Simulation summary

Compound & Symmetry & Case & Method & Remark & Result \\
\hline
Ni2GeO4 & Fd-3m & Se substituting for Ni, 25% Se & r2SCAN & doubtful: the cell's symmetry or starting geometry may have kept it from a lower structure & mean distance from the doped site to its 6 nearest neighbours 2.287 Å; change in volume per atom 23.44 % \\
Nb8Sn3AuC4 & Imm2 & - & r2SCAN & - & energy of formation -0.52 eV/atom \\
Zr₂Fe₂In & P4/mbm, no. 127 & - & OFR2 & - & density of states within about 0.4 eV of the Fermi level 0.796 states/eV per atom; spin polarisation near the Fermi level -12.76 %; largest spin moment on one atom 1.821 μB \\
marcasite FeS2 & Pnnm & (100) surface, 11.0 Å film & PBEsol & - & work function 4.74 eV \\
Pt3Pd5 & R-3m & - & MS0 & - & density of states within about 0.4 eV of the Fermi level 1.558 states/eV per atom \\
LaFe2Si & R-3m & (11-20) surface, 6.1 Å film & optPBE-vdW & doubtful & work function 3.81 eV \\
Cs₂TeCl₄Br₂ (100) & I4/mmm, no. 139 & slab thickness = 3.8 Å & v2-sregTM & - & electron affinity 3.34 eV \\
MgPdF₄ (010) & Cmmm, no. 65 & slab thickness = 6.7 Å & r2SCAN & - & mean distance to the nearest neighbour 2.073 Å; distance between the film's outermost nuclei 5.844 Å; shortest distance between two atoms 1.990 Å \\
Sr₄Ni₈GaSiGe₂ & Pm, no. 6 & - & PET-OMat-S (machine-learned potential) & - & energy of formation -0.41 eV/atom \\
BaMgSi (010) & Pnma, no. 62 & slab thickness = 9.5 Å & PBEsol+D3 & - & ionization energy 2.49 eV \\
CaGeP₂O₈ & C2/c, no. 15 & - & HSE06 & - & calculated widest gap near the Fermi level 6.449 eV; calculated gap between filled and empty levels 6.449 eV \\
WMoC (101̄0) & P3̄m1, no. 164 & slab thickness = 10.5 Å & HSE06 & - & density of states within about 0.2 eV of the Fermi level 0.459 states/eV per atom \\